Computed values

| compound | symmetry | case | functional | change in total cell magnetisation on addition of one chlorine atom [Bohr magnetons] |
|---|---|---|---|---|
| MAX-phase CGaZr₂ | - | interstitial chlorine (Clᵢ) | r²SCAN | 0.00 |
| CaLu₂O₄ | Pnma | interstitial chlorine (Clᵢ) | r²SCAN | 1 |
| NO₂Zr₅ | C2/c | interstitial chlorine (Clᵢ) | LDA | 0.00 |
| Ga₃Sc₂Zn₃ | Pmmm | interstitial chlorine (Clᵢ) | r²SCAN | 0.00 |
| BCo₂Fe | Pnma | interstitial chlorine (Clᵢ) | r²SCAN | -1.57 |
| ScHf3N4 | Pm-3m | interstitial Cl | r²SCAN | 0.00 |